Simulation summary

compound & system & functional & remark & k_ion (Maxwellian electrons, kBT = 2 eV) [m³/s] & k_ion (Maxwellian electrons, kBT = 3 eV) [m³/s] & k_ion (Maxwellian electrons, kBT = 5 eV) [m³/s] & k_ion (Maxwellian electrons, kBT = 10 eV) [m³/s] \\
\hline
gaseous ZnFCl & name: chlorofluorozinc & binary-encounter-Bethe (BEB) theory on Hartree-Fock orbitals with an ωB97M-V threshold & not checked against measurements & 7.5e-17 & 8.2e-16 & 6.5e-15 & 3.9e-14 \\